Formula  Space group  Case  Functional  Mean initial-state E_B(Pd 3d5/2) [eV]  Site-to-site spread (max − min) of Pd 3d5/2 binding energies in the initial-state approximation [eV]
hexagonal BaPdPt2  P6_3/mmc, no. 194  element: Pd  r2SCAN, initial state alone  334.92  0.55